Task: estimate the DFT (r2SCAN) result for S0.81Ga0.19 glass.
Answer: zero-frequency dielectric constant 6.433